crystal & space group & system & functional & remark & result \\
\hline
alpha-quartz GeO2 & P3121 & Al on Ge's site next to Y on Ge's site, in its lowest form at each charge & HSE06 & the supercell may bias an open shell's anisotropy; not checked against measurements & change in formation energy at a hydrostatic volume change of -1.5% (charge -1, Fermi level at the valence band top) 97 meV; change in formation energy at a hydrostatic volume change of +1.5% (charge -1, Fermi level at the valence band top) -103 meV; change in formation energy at -2% biaxial strain in the (001) plane (charge -1, Fermi level at the valence band top) 177 meV; change in formation energy at +2% biaxial strain in the (001) plane (charge -1, Fermi level at the valence band top) -248 meV; change in formation energy at -1% strain under uniaxial stress along [100] in the most favourable orientation (charge -1, Fermi level at the valence band top) 8 meV; change in formation energy at +1% strain under uniaxial stress along [100] in the most favourable orientation (charge -1, Fermi level at the valence band top) -75 meV \\
amorphous In-Zn-O with In:Zn = 2:1 & - & O atom (bonded to 3 In and 1 Zn; 3.72 Å from the defect) at an O vacancy (charge +2; the missing O was bonded to 3 In and 1 Zn; nearest metals Zn at 2.1 Å, In at 2.4 Å, In at 2.5 Å, In at 3.0 Å and Zn at 3.7 Å) & HSE06 on r²SCAN geometries & such values missed their lab check; a learned potential made the glass; includes a lasting rearrangement of the glass & quadrupole coupling C_Q of ¹⁷O 4.78 MHz \\
α-cristobalite SiO2(101) with single silanols (one OH per surface Si) at 4.9 per nm² & - & reaction O-V(NEtMe)3* → O-V(NEtMe)(NMeCHMe)* + HNEtMe (hydrogen transfer between ligands; following O-H* + V(NEtMe)4 → O-V(NEtMe)3* + HNEtMe; the grafted V is bonded to one O of the surface), 1.63 nm² cell & transition-state theory on HSE06-D3(BJ)//r²SCAN+rVV10 & not checked against measurements & log10 of the rate constant of crossing the barrier in s⁻¹ (100 °C) -9.1; log10 of the rate constant of crossing the barrier in s⁻¹ (200 °C) -4.5; log10 of the rate constant of crossing the barrier in s⁻¹ (300 °C) -1.5; log10 of the rate constant of crossing the barrier in s⁻¹ (400 °C) 0.6 \\
InGaZnO4 (amorphous, low density, 4.75 g/cm³) & - & O atom (neighbours Ga at 1.86 Å (which has 4 O), Ga at 1.87 Å (4 O), In at 2.17 Å (5 O); 2.55 Å from the defect) at an O vacancy (charge +2; the missing O was bonded to 3 In and 1 Ga; nearest metals In at 2.0 Å, In at 2.2 Å, Ga at 2.4 Å, In at 2.8 Å and Zn at 3.6 Å) & LAK on r²SCAN geometries & such values missed their lab check; a learned potential made the glass; includes a lasting rearrangement of the glass & quadrupole coupling C_Q of ¹⁷O 2.43 MHz; field-gradient asymmetry η 0.25 \\
isolated Bi adatom on Hf(0001) at an A step (square microfacet) & - & - & transition-state theory on RPBE with PBEsol's prefactor & the same calculation in r2SCAN+rVV10 missed its lab check on barriers; the slab's magnetism may be an artefact & rate per path of hopping along the step's foot (25 °C) 7.7e+07 s⁻¹; rate per path of hopping along the step's foot (100 °C) 5.2e+08 s⁻¹; rate per path of hopping along the step's foot (250 °C) 4.7e+09 s⁻¹; rate per path of hopping along the step's foot (400 °C) 1.6e+10 s⁻¹ \\
sapphire (aluminum oxide) & - & Fe interstitial defect (Fe_{i}), in its lowest form at each charge & HSE06 & the supercell may bias an open shell's anisotropy; not checked against measurements & lowest principal value of the elastic dipole (positive if it expands the crystal) (charge +1, Fermi level at the valence band top) 13.4 eV; middle principal value of the elastic dipole (positive if it expands the crystal) (charge +1, Fermi level at the valence band top) 13.4 eV; highest principal value of the elastic dipole (positive if it expands the crystal) (charge +1, Fermi level at the valence band top) 28.3 eV \\
tungsten semicarbide & P-31m & vacancy-mediated migration of Sb, on W's site, paired with a vacancy of W, rich limits set by the pure elements or spontaneous vacancies, ignoring other compounds & r²SCAN & this method missed its lab check; diffusion in real samples may be far faster & activation energy of diffusion with equilibrium vacancies (W-rich) 3.27 eV; activation energy of diffusion with equilibrium vacancies (C-rich) 3.23 eV \\
amorphous In-Ga oxide (In:Ga = 2:1) & - & In atom (bonded to 5 O; to 6 O without the defect; 2.14 Å from the defect) at an O vacancy (charge +2; the missing O was bonded to 3 In and 1 Ga; nearest metals Ga at 1.8 Å, In at 2.1 Å, In at 2.1 Å, In at 2.6 Å and Ga at 3.8 Å) & r²SCAN & not checked against measurements; a learned potential made the glass; includes a lasting rearrangement of the glass; without the cell's charged background, about 0.2 eV higher per unit of positive charge; with the core hole its sign may differ & initial-state In 1s binding-energy shift (relative to its element's mean in the defect-free film) 0.34 eV; initial-state In 1s binding-energy shift (relative to the same atom without the defect) 0.11 eV \\